Simulation summary

[r²SCAN] MgZnHg4S5Se (Cm): average volume per atom = 24.8 Å^3/atom
[r2SCAN+rVV10] NiNbP2 (P6_3/mmc): electronic DOS in a window of about ±0.2 eV centered on the Fermi energy = 0.390 states/eV per atom